Calculated properties

According to DFT-r2SCAN, lanthanum iron aluminum oxide (La<sub>2</sub>FeAlO<sub>6</sub>) (#225) (at 5 GPa) has a length of lattice vector a of 7.646 Å, a ρ<sub>calc</sub> of 6.786 g cm⁻³, an average nearest-neighbor distance ⟨d<sub>NN</sub>⟩ of 2.040 Å, a d<sub>min</sub>(O–first shell) of 1.861 Å, a maximum first-shell bond length around oxygen of 1.962 Å and a relative volume change of -2.344 %.
According to DFT-PBEsol, intermetallic SrCaCd<sub>4</sub>Bi<sub>4</sub> (#10) (remark: doubtful: the average over energy may be far from the value at the Fermi level itself, and can even change the other way) has a density of states within about 0.2 eV of the Fermi energy of 0.047 states/eV per atom.
According to DFT-PBE, Sn2SSe (R-3m) has a bulk modulus K of 51 GPa.
At the DFT-PBEsol level, hafnium titanium chromium nitride (Hf<sub>2</sub>TiCrN<sub>4</sub>) (#10) shows a net magnetic moment μ of 0.00 μB/atom.
According to DFT-HSE06, an atomically thin sheet of FeBr<sub>2</sub> (iron(II) bromide) (+3% biaxial strain in its plane) has a largest local magnetic moment (spin contribution) of 3.631 Bohr magnetons.
At the DFT (LDA) level, Hg2TeS (Fmmm) shows a density of states within about 0.2 eV of the Fermi energy of 0.516 states/eV per atom.
At the DFT-PBEsol level, lead hafnium tin oxide (Pb<sub>2</sub>HfSnO<sub>6</sub>) (#123) (at 4 GPa) shows an atomic volume of 13.4 A^3/atom.
According to PET-OMat-S (machine-learned potential), In<sub>5</sub>NP<sub>3</sub>As (#44) has a bulk modulus K of 63 GPa.
According to GW (G₀W₀@PBE), NaCl-type cesium chloride (at 4 GPa) has a calculated band gap E<sub>g</sub> of 7.65 eV. In experiments on CsCl (Pm-3m) at ambient pressure, the band gap is 8.2 eV.
At the DFT-PBEsol level, intermetallic ZnBi (#61) (+1.5% biaxial strain in the (001) plane) shows a density of states within about 0.4 eV of the Fermi energy of 0.160 states/eV per atom, an E(ε) − E(0) of 2.584 meV/atom and an average of the two in-plane principal stresses (tension taken as positive) of 1.103 GPa.
At the GFN1-xTB (tight binding) level, InGa<sub>2</sub>PAs<sub>2</sub> (#156) (-3.6% uniaxial strain along [1-100], other dimensions held) shows an E(ε) − E(0) of 10.25 meV/atom and a σ<sub>uniaxial</sub> (tensile > 0) of -3.863 GPa.
According to PBE+U, lithium nickel ruthenium oxide (LiNiRuO<sub>4</sub>) (#4) has a length of lattice vector a of 6.039 Å, a lattice parameter b of 8.319 Å, a unit cell dimension c of 6.044 Å and a conventional unit cell angle β of 90.10 °.